DFT results

isolated neutral Mn–Zn atom pair, in the lowest electronic state located
functional: scalar-relativistic r2SCAN
splitting between the two lowest-energy electron configurations found (R = 1.4 Å): 0.23 eV
splitting between the two lowest-energy electron configurations found (R = 1.5 Å): 0.01 eV
splitting between the two lowest-energy electron configurations found (R = 1.6 Å): 0.23 eV
splitting between the two lowest-energy electron configurations found (R = 1.8 Å): 0.65 eV
splitting between the two lowest-energy electron configurations found (R = 2 Å): 0.41 eV
splitting between the two lowest-energy electron configurations found (R = 2.2 Å): 0.15 eV